DFT results

r²SCAN predicts that La2MgHfO6 (P21/c) has an average volume per atom of 13.2 Å^3/atom.